Relaxed structures from a DFT study of Mn(EtCp)2 adsorbed on bare Cu(111)

They can include metastable forms and reference structures, such as a clean host or a free molecule. Learned potentials proposed many of the starting structures, and made any amorphous part.

A slab (C14Cu108H18Mn, net moment 1.3 μB), relaxed in r2SCAN+rVV10 with the first 54 atoms held:
141
Lattice="13.0813 0 0 -6.5407 11.3288 0 0 0 30" pbc="T T F"
Cu 2.907 0 5
Cu 7.267 0 5
Cu 11.628 0 5
Cu 0.727 1.259 5
Cu 5.087 1.259 5
Cu 9.448 1.259 5
Cu -1.454 2.518 5
Cu 2.907 2.518 5
Cu 7.267 2.518 5
Cu 0.727 3.776 5
Cu 5.087 3.776 5
Cu 9.448 3.776 5
Cu -1.454 5.035 5
Cu 2.907 5.035 5
Cu 7.267 5.035 5
Cu -3.634 6.294 5
Cu 0.727 6.294 5
Cu 5.087 6.294 5
Cu -1.454 7.553 5
Cu 2.907 7.553 5
Cu 7.267 7.553 5
Cu -3.634 8.811 5
Cu 0.727 8.811 5
Cu 5.087 8.811 5
Cu -5.814 10.07 5
Cu -1.454 10.07 5
Cu 2.907 10.07 5
Cu 1.454 0 7.056
Cu 5.814 0 7.056
Cu 10.174 0 7.056
Cu -0.727 1.259 7.056
Cu 3.634 1.259 7.056
Cu 7.994 1.259 7.056
Cu 1.454 2.518 7.056
Cu 5.814 2.518 7.056
Cu 10.174 2.518 7.056
Cu -0.727 3.776 7.056
Cu 3.634 3.776 7.056
Cu 7.994 3.776 7.056
Cu -2.907 5.035 7.056
Cu 1.454 5.035 7.056
Cu 5.814 5.035 7.056
Cu -0.727 6.294 7.056
Cu 3.634 6.294 7.056
Cu 7.994 6.294 7.056
Cu -2.907 7.553 7.056
Cu 1.454 7.553 7.056
Cu 5.814 7.553 7.056
Cu -5.087 8.811 7.056
Cu -0.727 8.811 7.056
Cu 3.634 8.811 7.056
Cu -2.907 10.07 7.056
Cu 1.454 10.07 7.056
Cu 5.814 10.07 7.056
Cu 2.171 1.248 9.099
Cu 6.531 1.242 9.101
Cu 10.892 1.245 9.101
Cu -0.008 2.506 9.102
Cu 4.352 2.503 9.101
Cu 8.709 2.499 9.096
Cu 2.174 3.764 9.102
Cu 6.53 3.758 9.096
Cu 10.893 3.759 9.093
Cu -0.002 5.022 9.095
Cu 4.353 5.02 9.1
Cu 8.713 5.021 9.103
Cu -2.191 6.279 9.102
Cu 2.177 6.281 9.102
Cu 6.53 6.28 9.096
Cu -0.001 7.539 9.095
Cu 4.353 7.54 9.101
Cu 8.715 7.538 9.115
Cu -2.191 8.801 9.099
Cu 2.176 8.798 9.101
Cu 6.531 8.801 9.099
Cu -4.37 10.059 9.101
Cu -0.005 10.056 9.098
Cu 4.352 10.058 9.101
Cu -2.189 11.319 9.097
Cu 2.172 11.314 9.102
Cu 6.531 11.319 9.1
Cu 0.715 1.239 11.142
Cu 5.076 1.242 11.146
Cu 9.435 1.236 11.143
Cu 2.896 2.498 11.143
Cu 7.254 2.495 11.14
Cu 11.617 2.494 11.143
Cu 9.437 3.742 11.125
Cu 0.719 3.754 11.144
Cu 5.073 3.754 11.142
Cu -1.452 5 11.117
Cu 2.896 5.015 11.144
Cu 7.245 5.009 11.123
Cu 0.719 6.273 11.144
Cu 5.069 6.274 11.14
Cu -1.45 7.537 11.108
Cu 2.895 7.533 11.145
Cu 7.24 7.536 11.132
Cu -3.65 8.806 11.14
Cu 0.719 8.794 11.142
Cu 5.071 8.793 11.143
Cu -1.457 10.063 11.129
Cu 2.895 10.05 11.143
Cu 7.25 10.055 11.139
Cu -3.644 11.317 11.138
Cu 0.717 11.31 11.145
Cu 5.074 11.31 11.143
Cu 9.435 6.261 11.153
H -1.749 7.805 13.502
H 6.797 5.184 13.609
H -2.822 5.319 13.712
C -2.769 7.567 13.782
C -3.346 6.25 13.875
H 8.663 3.586 13.987
C -3.785 8.508 14.156
H -3.681 9.583 14.181
C 8.38 6.382 14.304
H -0.417 6.043 14.374
C 7.407 5.272 14.526
C 8.122 7.766 14.475
H 1.272 6.402 14.713
C 8.044 3.923 14.824
H 7.185 8.183 14.816
H 7.277 3.163 14.979
C 0.302 6.219 15.179
H 6.706 5.559 15.315
H -0.087 8.323 15.463
H 8.674 3.97 15.716
Mn -3.279 7.232 15.714
H 0.381 5.299 15.76
C -0.108 7.4 16.051
C -1.458 7.264 16.693
H -1.828 5.05 16.761
H 0.638 7.536 16.844
C -2.157 6.049 17.004
H -2.038 9.39 17.095
C -2.266 8.338 17.191
C -3.365 6.386 17.68
C -3.427 7.793 17.795
H 8.957 5.691 18.008
H -4.249 8.357 18.212

A slab (C14Cu108H18Mn, net moment 1.3 μB), relaxed in r2SCAN+rVV10 with the first 54 atoms held:
141
Lattice="13.0813 0 0 -6.5407 11.3288 0 0 0 30" pbc="T T F"
Cu 2.907 0 5
Cu 7.267 0 5
Cu 11.628 0 5
Cu 0.727 1.259 5
Cu 5.087 1.259 5
Cu 9.448 1.259 5
Cu -1.454 2.518 5
Cu 2.907 2.518 5
Cu 7.267 2.518 5
Cu 0.727 3.776 5
Cu 5.087 3.776 5
Cu 9.448 3.776 5
Cu -1.454 5.035 5
Cu 2.907 5.035 5
Cu 7.267 5.035 5
Cu -3.634 6.294 5
Cu 0.727 6.294 5
Cu 5.087 6.294 5
Cu -1.454 7.553 5
Cu 2.907 7.553 5
Cu 7.267 7.553 5
Cu -3.634 8.811 5
Cu 0.727 8.811 5
Cu 5.087 8.811 5
Cu -5.814 10.07 5
Cu -1.454 10.07 5
Cu 2.907 10.07 5
Cu 1.454 0 7.056
Cu 5.814 0 7.056
Cu 10.174 0 7.056
Cu -0.727 1.259 7.056
Cu 3.634 1.259 7.056
Cu 7.994 1.259 7.056
Cu 1.454 2.518 7.056
Cu 5.814 2.518 7.056
Cu 10.174 2.518 7.056
Cu -0.727 3.776 7.056
Cu 3.634 3.776 7.056
Cu 7.994 3.776 7.056
Cu -2.907 5.035 7.056
Cu 1.454 5.035 7.056
Cu 5.814 5.035 7.056
Cu -0.727 6.294 7.056
Cu 3.634 6.294 7.056
Cu 7.994 6.294 7.056
Cu -2.907 7.553 7.056
Cu 1.454 7.553 7.056
Cu 5.814 7.553 7.056
Cu -5.087 8.811 7.056
Cu -0.727 8.811 7.056
Cu 3.634 8.811 7.056
Cu -2.907 10.07 7.056
Cu 1.454 10.07 7.056
Cu 5.814 10.07 7.056
Cu 2.174 1.243 9.097
Cu 6.535 1.244 9.101
Cu 10.893 1.242 9.101
Cu -0.008 2.507 9.115
Cu 4.358 2.505 9.097
Cu 8.711 2.501 9.096
Cu 2.173 3.764 9.103
Cu 6.537 3.763 9.101
Cu 10.893 3.759 9.099
Cu -0.005 5.021 9.101
Cu 4.359 5.022 9.096
Cu 8.712 5.025 9.097
Cu -2.191 6.286 9.095
Cu 2.176 6.283 9.094
Cu 6.534 6.281 9.102
Cu -0.011 7.545 9.095
Cu 4.353 7.539 9.101
Cu 8.711 7.542 9.101
Cu -2.19 8.802 9.101
Cu 2.172 8.797 9.102
Cu 6.532 8.798 9.101
Cu -4.37 10.056 9.101
Cu -0.008 10.057 9.102
Cu 4.35 10.053 9.099
Cu -2.187 11.316 9.101
Cu 2.171 11.312 9.099
Cu 6.531 11.312 9.098
Cu 0.72 1.225 11.131
Cu 5.079 1.237 11.141
Cu 9.429 1.235 11.136
Cu 2.906 2.491 11.125
Cu 7.253 2.496 11.144
Cu 11.606 2.487 11.14
Cu 5.079 3.757 11.14
Cu 9.42 3.756 11.126
Cu -1.476 5.027 11.107
Cu 2.907 5.024 11.127
Cu 7.253 5.017 11.144
Cu 0.722 6.294 11.117
Cu 5.078 6.276 11.143
Cu 9.431 6.277 11.141
Cu -1.465 7.537 11.143
Cu 2.898 7.536 11.145
Cu 7.255 7.534 11.143
Cu -3.645 8.791 11.144
Cu 0.716 8.796 11.146
Cu 5.075 8.791 11.144
Cu -1.465 10.05 11.144
Cu 2.895 10.05 11.144
Cu 7.256 10.046 11.143
Cu -3.642 11.303 11.14
Cu 0.715 11.308 11.143
Cu 5.074 11.301 11.138
Cu 0.728 3.764 11.153
H -1.619 4.67 13.486
H 2.924 2.056 13.613
H 1.066 4.991 13.721
C -0.903 3.904 13.765
C 0.524 4.067 13.869
H 3.362 4.475 13.968
H 10.892 2.098 14.144
C -1.208 2.549 14.129
C 1.089 2.828 14.295
H -0.802 6.7 14.387
C 0.023 1.906 14.455
C 2.537 2.547 14.524
H -1.996 7.95 14.714
H 0.131 0.884 14.789
C 3.38 3.78 14.813
H 4.423 3.503 14.976
C -1.343 7.214 15.186
H 2.64 1.804 15.32
H -2.941 5.784 15.43
Mn -0.374 3.615 15.701
H 3.018 4.31 15.697
H -0.611 7.759 15.786
C -2.152 6.241 16.036
C -1.345 5.153 16.68
H 0.743 5.977 16.773
H -2.67 6.801 16.824
C 0.054 5.179 17.006
H 10.211 3.557 17.059
C -1.852 3.902 17.164
C 0.383 3.966 17.676
C -0.791 3.186 17.775
H 1.367 3.673 18.011
H -0.854 2.189 18.185
